When the (110) MgCdSe$_{2}$ surface [I$\bar{4}$2d] (slab thickness = 10.6 Å) is calculated with PBE+D3(BJ), the electron affinity is 3.8 eV. We ran DFT-PBE on the (11$\bar{2}$0) GaAl$_{3}$O$_{6}$ surface [R$\bar{3}$] (slab thickness = 7.3 Å) and found that its electron affinity is 4.2 eV.